Within r2SCAN, the Mg2BiLuO6(0001) surface [No. 146] is found to have an E_ads(H) on an anion of -1.21 eV.
Within r2SCAN, Cu3Hf8Y2Ca3SrTe6 [No. 139] is found to have a D_calc of 7.80 g cm⁻³, an energy above the convex hull of competing phases of 40 meV/atom, a cohesive energy (E_coh) of 4.99 eV/atom and an electronic density of states at the Fermi level N(E_F) of 0.37 per eV per atom.